Simulation summary

HSE06 on r2SCAN geometries run on amorphous oxide of Ga and Zn in the atomic ratio 1:1, O atom (bonded to 2 Ga and 1 Zn; 1.61 Å from the defect) at interstitial H (charge -1; as a hydroxyl; nearest metals Zn at 2.2 Å, Zn at 2.4 Å, Ga at 2.5 Å, Ga at 3.0 Å and Ga at 3.0 Å) (remark: such values missed their lab check; a learned potential made the glass; metals trap two of the electrons; includes a lasting rearrangement of the glass) finished: quadrupole coupling C_Q of ¹⁷O = -3.92 MHz
ωB97M-V//ωB97X-D3(BJ) run on gas-phase dissociation VH(vinyl)3⁻ (rearranged) → V(vinyl)3 + H⁻ (remark: not checked against measurements) finished: dissociation energy at 0 K = 3.22 eV
r2SCAN ΔSCF on r2SCAN+rVV10 geometries run on hydroxylated (111) surface of MgO with a bridging OH coverage of 13.1 nm⁻², N atom (bonded to 2 C and Hf) of intact adsorbed Hf(NMe2)4, θ = 1.09 nm⁻² (remark: its lab check passed, but had no case like this) finished: core-level N 1s binding energy (from the vacuum level of the adsorbate-free surface, calibrated to one measured line) = 400.42 eV
PBEsol run on α-cristobalite SiO2(101) surface with 4.9 single silanol groups per nm², band of the bend of CH bonded to two C and Hf (mixed with the C-C stretch of CH bonded to two C and Hf; skeletal bend at Hf bonded to six C and two O; the 4th highest in wavenumber of 7 such; one mode per cell) at the reacting site after the step O-H* + Hf(MeCp)2Me(OMe) → O-Hf(MeCp)Me(OMe)* + MeCpH, simulation cell of 1.6 nm² (remark: such values missed their lab check in r2SCAN+rVV10; the product may have lower forms) finished: harmonic wavenumber = 930 cm-1
RPBE run on Mo [Im-3m], ordered alloy with Au on 1 of 16 Mo sites, neutral Mo15Au cell of symmetry Pm-3m, in tension along [100], other stresses relaxed finished: true tensile stress (at 12.5% tensile strain) = 18.2 GPa, true tensile stress (at 15% tensile strain) = 17.1 GPa
r2SCAN run on BN [F-43m, #216], pair made of an interstitial H atom and N-site C, charge 0, Cs symmetry, local vibrational mode: the highest of 2, mainly a stretch of C-H finished: anharmonic fundamental wavenumber (along this mode alone) = 3111 cm-1, anharmonic first-overtone wavenumber = 6104 cm-1, anharmonic fundamental wavenumber (with D in place of H) = 2311 cm-1, anharmonic H/D wavenumber ratio = 1.346, anharmonic change of the wavenumber (from the harmonic one) = -3.7 %
HSE06 run on corundum (Al2O3), pair made of Al-site Si and O-site Cl, charge +1, spin 1/2, about C1 symmetry, nucleus: O with 1 Si at 1.72 Å and 3 Al at 1.89 to 2.15 Å, 1.72 Å from the atom with the most spin (remark: this charge is never the stable one; the sign means little, as η is near 1) finished: quadrupole coupling eQVzz/h of ¹⁷O = -3.02 MHz, field-gradient asymmetry η = 0.90
r2SCAN run on amorphous multicomponent oxide with In, Ga and Zn cations in a mole ratio of 3:1:1, O atom (bonded to 3 In; 3.96 Å from the defect) at interstitial H (charge -1; as H on metal; nearest metals In at 1.9 Å, In at 2.0 Å, Zn at 2.7 Å, Ga at 2.9 Å and In at 3.4 Å) (remark: not checked against measurements; a learned potential made the glass; usually not the lowest form at this charge; without the cell's charged background, about 0.2 eV higher per unit of positive charge; with the core hole its sign may differ) finished: initial-state O 1s binding-energy shift (relative to its element's mean in the defect-free film) = -0.35 eV, initial-state O 1s binding-energy shift (relative to the same atom without the defect) = -0.04 eV
PBEsol ΔSCF on r2SCAN+rVV10 geometries run on bare Ru(0001), C atom (bonded to 3 H and Hf, and to 3 Ru of the surface) of intact adsorbed HfCp2Me2, coverage 0.99 per nm² (remark: not checked against measurements; partly dissociated, with a bond stretched by over 18%) finished: core-level C 1s binding-energy shift (relative to C bonded to 3 H and Hf in gaseous HfCp2Me2, after adding the adsorbate-free surface's work function) = 1.59 eV
RPBE//rev-vdW-DF2 run on WOF4(ads) → WF4(ads) + O(ads) on WSi2(112) (tetragonal, Si termination, I precoverage 5.6 nm⁻²), A = 1.24 nm² (remark: the layer has a lower arrangement that the search missed; the surface itself rearranges; the layer rearranges into a higher form than its reference, and a lower one may exist; may include a further rebuilding of the surface; DFT didn't follow the whole path; it binds differently on the clean surface; the clean surface's value is doubtful) finished: energy of the transition state less that on the clean surface, both relative to the gas = 2.20 eV
HSE06 run on monoclinic ZrO2 [P21/c], Al on Zr's site next to C on O's site, charge +2, spin 1/2, on the O site with 3 Zr at a mean 2.09 Å, about C1 symmetry, nucleus: Zr with 7 O at 2.08 to 2.30 Å, 3.21 Å from the atom with the most spin finished: quadrupole coupling eQVzz/h of ⁹¹Zr = -31.1 MHz, field-gradient asymmetry η = 0.23, net spin on the atom (in its Voronoi cell) = 0.015 electrons, net s spin on the atom (in its PAW sphere) = 0.004 electrons, net p spin on the atom (in its PAW sphere) = 0.001 electrons, net d spin on the atom (in its PAW sphere) = 0.010 electrons
optB86b-vdW on r2SCAN geometries run on NbC [Fm-3m, #225], Na diffusing by the vacancy mechanism, substitutional on the Nb site, paired with V_Nb (remark: the same calculation in r2SCAN missed its lab check; an upper bound) finished: activation energy of diffusion at a fixed vacancy concentration = 4.61 eV